DFT results

Cs2ScInTe4 (C2, #5)
functional: r²SCAN
conduction-band effective mass: 0.64 mₑ

Cd2Si2AsN3 (C2)
functional: HSE06
conduction-band effective mass: 0.20 mₑ